Computed values

Ta (space group P42/mnm), Li diffusing interstitially / RPBE on r²SCAN geometries (remark: not checked against measurements) / transition-state solution energy of Li, highest saddle, vs. elemental bulk Li: 3.72 eV